Simulation summary

| Crystal | Symmetry | System | Theory | Remark | Result |
|---|---|---|---|---|---|
| Pd₅Al₆ | C2/m | neutral antisite Pd on the Al sublattice (13-fold site), 33-atom cell, Al-rich growth conditions | HSE06 hybrid DFT | doubtful: it includes the strain energy of another functional's geometry | ΔEf 2.68 eV |
| CaMg₃Cu₃ (0001) surface | P6₃/m | d_slab = 6.3 Å | r2SCAN meta-GGA | - | average DOS within approximately ±0.2 eV of the Fermi level 0.505 states/eV per atom |
| Sc₃GaAl₂N₆ | P3̄m1 | neutral antisite Ga on the Sc sublattice (site 2 of 2), 48-atom supercell | DFT (PBEsol) | - | theoretical largest eigenvalue gap in the neighborhood of the Fermi level 1.087 eV; theoretical electronic gap between occupied and empty levels 1.087 eV |
| Y4Rh3Pd | P4/mmm | - | HISS | - | average DOS within approximately ±0.4 eV of the Fermi level 0.430 states/eV per atom |
| Sr₆TiMnSn₂O₁₄ | Amm2 | - | BEEF-vdW | doubtful: it includes the strain energy of another functional's geometry | formation energy referenced to the I4mm phases of Sr₃MnSnO₇ and Sr₃TiSnO₇ -5.858 meV per atom |
| Ga₂GeTe (110) surface | I4̄2d | d_slab = 4.2 Å | HISS | - | E_vac − E_CBM 3.71 eV |
| MgRh₄Zn₂In | P4/mmm | neutral missing Mg atom, supercell size: 32 atoms, reference: pure elements | r2SCAN meta-GGA | - | ΔEf 3.34 eV |
| La₂ZnPtO₆ | C2/m | Al substituting for Zn, 1 out of 4 | r2SCAN meta-GGA | - | unit cell dimension a 9.766 Å; unit cell dimension b 5.542 Å; c-axis lattice parameter 5.693 Å; mean dopant-site bond length (CN = 6) 1.924 Å; relative variation of the volume per atom -0.803 % |